First-principles data

formula; system; theory; remark; optical effective mass (undoped host with as many electrons in rigid bands) [m_e]; unscreened plasma energy (undoped host with as many electrons in rigid bands) [eV]
arsenic-doped diamond (Fd-3m, 1.56% of C sites substituted, 2.8×10²¹ cm⁻³); periodic array of neutral dopants, at the undoped r2SCAN lattice, no spin-orbit coupling; LAK on r2SCAN geometries; the same calculation in HSE06 missed its lab check; 0.431; 2.98